Simulation summary

According to r²SCAN, MgHf4Rh5 (space group P4/mmm) has an electrons per atom (filled shells, Hf 5d) of 2.9, a band centre from the Fermi level (filled shells, Hf 5d) of -3.39 eV, an electrons per atom (filled shells, Rh 4d) of 8.4 and a band centre from the Fermi level (filled shells, Rh 4d) of -3.31 eV.
According to r²SCAN, MgPd2As (space group Pnma) has an electrons per atom (filled shells, Pd 4d) of 9.3, a band centre from the Fermi level (filled shells, Pd 4d) of -3.33 eV, an electrons per atom (filled shells, As 4s) of 1.6, a band centre from the Fermi level (filled shells, As 4s) of -12.01 eV, an electrons per atom (filled shells, As 4p) of 3.8 and a band centre from the Fermi level (filled shells, As 4p) of -4.42 eV.
At the r²SCAN level, Sr2Ir3AgGe4 (space group P-4m2) shows an electrons per atom (filled shells, Ge 4p) of 3.0 and a band centre from the Fermi level (filled shells, Ge 4p) of -3.57 eV.
At the r²SCAN+rVV10 level, Rb2Au2PaTe4 (space group C2/m) shows an electrons per atom (filled shells, Rb 4p) of 6.0, a band centre from the valence band top (filled shells, Rb 4p) of -11.89 eV, an electrons per atom (filled shells, Au 5d) of 9.7, a band centre from the valence band top (filled shells, Au 5d) of -4.59 eV, an electrons per atom (filled shells, Pa 6d) of 2.7 and an electrons per atom (filled shells, Pa 5f) of 1.9.
At the r²SCAN+rVV10 level, Cs3Y3PuSe8 (space group R-3m) shows an electrons per atom (filled shells, Cs 5p) of 6.0, a band centre from the valence band top (filled shells, Cs 5p) of -8.34 eV, an electrons per atom (filled shells, Y 4d) of 1.7, an electrons per atom (filled shells, Pu 6d) of 2.4, an electrons per atom (filled shells, Pu 5f) of 5.1 and a band centre from the valence band top (filled shells, Pu 5f) of -1.38 eV.
At the r²SCAN level, yttrium orthoarsenate (space group P2_1/c) shows an electrons per atom (filled shells, O 2p) of 4.9 and a band centre from the valence band top (filled shells, O 2p) of -2.12 eV.
According to r²SCAN, Ba3AgGa2 (space group Cmmm) has an electrons per atom (filled shells, Ga 4p) of 2.7 and a band centre from the Fermi level (filled shells, Ga 4p) of -0.97 eV.
At the r²SCAN+rVV10 level, Tl2LaInCl6 (space group P2_1/c) shows an electrons per atom (filled shells, In 5s) of 1.9, a band centre from the valence band top (filled shells, In 5s) of -1.77 eV, an electrons per atom (filled shells, In 5p) of 0.8, an electrons per atom (filled shells, Cl 3p) of 5.4 and a band centre from the valence band top (filled shells, Cl 3p) of -2.46 eV.